First-principles data

Crystal & System & Theory & Remark & Segregation energy from a substitutional site in bulk Ru (negative if bound) [eV] \\
\hline
S at the (11-24)[1-100] symmetric tilt grain boundary of hcp Ru & replacing Ru at the most open boundary site, coverage of one solute atom per 0.65 nm² & r²SCAN & this method missed its lab check & -1.21 \\